HSE06 gives tetragonal AgCd<sub>2</sub>GaTe<sub>4</sub> (space group No. 121) an a-axis lattice constant of 6.476 Å, a lattice parameter c of 12.63 Å, a ρ<sub>calc</sub> of 5.724 g cm⁻³, a mean distance to the closest neighbouring atom of 2.713 Å, a shortest Ag–neighbor distance in the first coordination shell of 2.823 Å and a largest Ag–ligand distance in the first coordination shell of 2.823 Å.

r²SCAN gives trigonal MgLaNi<sub>2</sub>Sb<sub>2</sub> (space group No. 164) (fixed MgLaNi<sub>2</sub>As<sub>2</sub> cell) a mean distance to the closest neighbouring atom of 2.577 Å and a mean Sb-site bond distance (CN = 10) of 2.777 Å.

r²SCAN+D3(BJ) gives rhombohedral Cs<sub>2</sub>Na<sub>2</sub>HgSb<sub>2</sub> (space group No. 166) a ΔH<sub>f</sub> of -0.46 eV atom⁻¹.

MACE-MPA-0+D3(BJ) (machine-learned potential) predicts that monoclinic Mg<sub>2</sub>SnGeO<sub>6</sub> (space group No. 12) has an atomic volume of 10.1 A^3/atom.